HSE06+D3 gives C2H6Cd (space group P21/c) (at 1 GPa) a longest Cd bond length in the first coordination shell of 2.131 Å and a volumetric change of -9.525 %.

SCAN+rVV10 gives InAl2GaAs2Bi2 (space group Cm, no. 8) a mean atomic volume of 28.1 Å^3/atom.

HSE06 predicts that Li5MnPt6 (space group Immm, no. 71) (no spin) has a theoretical Eg of 0.00 eV.

mBEEF gives Y2Pt4ZnGa3 (space group P-4m2, no. 115) (-1.2% uniaxial strain along [110]) a mean atomic volume of 17.8 Å^3/atom.